Calculated properties

According to r2SCAN+rVV10//rev-vdW-DF2, NO on EtCp-precovered Mo(110) (2.3 EtCp/nm²) (in-plane cell area 1.75 nm²) (remark: the same calculation in rev-vdW-DF2 missed its lab check on clean surfaces) has an adsorption energy (negative if bound) of -3.90 eV.
At the hybrid DFT (HSE06) level, Pd(Zn) in dizinc stannate [P4_122] (substitutional 4a site bonded to 6 O, mean bond length at the site 2.13 Å, atoms exchanged with the pure elemental phases) (remark: a hybrid suits this metal reservoir poorly; not checked against measurements) shows a formation energy with Fermi level in mid gap of 2.47 eV, a most stable charge with Fermi level in mid gap of 2 e, a formation energy with Fermi level at valence band top (charge +2) of -0.84 eV, a formation energy with Fermi level at valence band top (charge +1) of 0.83 eV and a formation energy with Fermi level at valence band top (charge 0) of 3.43 eV.
At the DFT (r2SCAN) level, Ti occupying Al sites at the coincidence-lattice interface of NiAl(110) against Si-terminated SiC(111) of the 3C polytype (solute coverage 1 atom per 1.16 nm², 10:14 coincidence cell, 10.9° rotation, SiC strained 1.4% and -0.6%) (remark: not checked against measurements; an idealized interface, with no sites tried inside the SiC; includes a transfer of charge that parted faces wouldn't have) shows a free-surface segregation energy from a substitutional site in bulk NiAl (negative if bound) (solute on the SiC fracture surface) of 1.88 eV.
According to CCSD(T)//ωB97X-D3(BJ), Cl⁻ formation from gaseous WHCl5 by electron-induced ion-pair dissociation, leaving WHCl4⁺ (remark: not checked against measurements) has a thermochemical threshold energy at 0 K of 6.80 eV.
At the hybrid DFT (HSE06) level, the Ga(Zn)–N(O) pair in wurtzite zinc monoxide [P6_3mc] (charge +1, spin 1/2, about Cs symmetry, nucleus: Zn with 3 O at 1.96 to 1.99 Å and 1 N at 2.00 Å, 2.0 Å from the atom with the most spin, mean of 2 alike) (remark: the isotropic part lacks core polarization) shows a principal ⁶⁷Zn hyperfine value (smallest in size) of -10.2 MHz, a principal ⁶⁷Zn hyperfine value (middle in size) of -15.9 MHz and a principal ⁶⁷Zn hyperfine value (largest in size) of -21.4 MHz.
At the transition-state theory on HSE06-D3(BJ)//r2SCAN+rVV10 with a CCSD(T) cluster correction level, the etch step (*O)2SiF2 + HF(g) → (*O)SiF3 + *OH (HF breaking the Si-O back bond; once the site has reacted with 1 HF) on hydroxylated α-quartz SiO2(10-10) with 7.6 vicinal silanols nm⁻² (simulation cell of 1.31 nm²) (remark: r2SCAN+rVV10 missed its lab check on barriers) shows a log10 of the rate of crossing the barrier in s⁻¹ (from the gas at 1 Torr, per free site, 250 °C) of -8.0, a log10 of the rate of crossing the barrier in s⁻¹ (from the gas at 1 Torr, per free site, 600 °C) of -3.8, a log10 of the rate constant of crossing the barrier in s⁻¹ (from the adsorbed state, 25 °C) of -16.8, a log10 of the rate constant of crossing the barrier in s⁻¹ (from the adsorbed state, 250 °C) of -4.3 and a log10 of the rate constant of crossing the barrier in s⁻¹ (from the adsorbed state, 600 °C) of 2.4.
According to hybrid DFT (HSE06), Ga on Mg's site next to N on O's site in MgO [Fm-3m] (charge -1, spin 1/2, about C4v symmetry, nucleus: O with 5 Mg at 1.97 to 2.08 Å, 2.49 Å from the atom with the most spin) (remark: this charge is never the stable one) has a net p spin on the atom (in its PAW sphere) of 0.067 electrons.
According to r2SCAN+rVV10, the band of the skeletal bend at N bonded to two Au and two C (mixed with the rock of CH3 bonded to N; the higher in wavenumber of 2 such; one mode per cell) at the reacting site after the step SiMe3(NMe2) → SiMe3* + NMe2* on Au(111) with no preadsorbed species (in-plane cell area of 1.2 nm²) (remark: the real surface's full reconstruction is left out; the product may have lower forms) has a share of the named motion in the band of 58 %.
According to hybrid DFT (HSE06), Tc(Ge) in rutile germanium(IV) oxide [P4_2/mnm] (charge +2, spin 1/2, about D2h symmetry, nucleus: O with 1 Tc at 1.88 Å and 2 Ge at 1.96 Å, 1.88 Å from the atom with the most spin, mean of 2 alike) has a principal ¹⁷O hyperfine value (smallest in size) of 0.22 MHz, a principal ¹⁷O hyperfine value (middle in size) of -0.28 MHz, a principal ¹⁷O hyperfine value (largest in size) of 5.39 MHz and a core-polarization part of the isotropic ¹⁷O hyperfine coupling of -2.61 MHz.
According to PBEsol (partly with r2SCAN force constants) + T-matrix and Boltzmann transport, B(O) in bixbyite diindium trioxide [Ia-3] (q = +5, B relaxed into a vacancy–B_i-like complex, phonon–electron scattering omitted, n_def = 1 × 10^20 cm^-3) (remark: the same calculation in r2SCAN missed its lab check on dopants that give free carriers; the defect's scattering is probably a little low) has a mean phonon-defect scattering rate from the force-constant change alone (0.5 THz) of 0.44 ns⁻¹, a mean phonon-defect scattering rate from the force-constant change alone (1 THz) of 7.5 ns⁻¹, a mean phonon-defect scattering rate from the force-constant change alone (1.5 THz) of 44 ns⁻¹, a mean phonon-defect scattering rate from the force-constant change alone (2 THz) of 160 ns⁻¹, a mean phonon-defect scattering rate from the force-constant change alone (3 THz) of 190 ns⁻¹ and a mean phonon-defect scattering rate from the force-constant change alone (4 THz) of 170 ns⁻¹.
At the r2SCAN+rVV10 level, Cd on Zn's site in ZnTe [F-43m] shows a Bader charge of the Cd atom (defect charge 0) of 0.56 e.
According to RPBE//r2SCAN+rVV10, the reaction F(g) → F(surface) on initially clean Si(100)-p(2×2) with buckled dimers after adsorption of 13.5 F atoms per nm² (surface area of 1.18 nm² per cell) (remark: r2SCAN+rVV10 missed its lab check on metals; a rebuilt layer, which a real surface needn't reach) has a mean reaction energy (from zero up to this coverage) of -5.03 eV.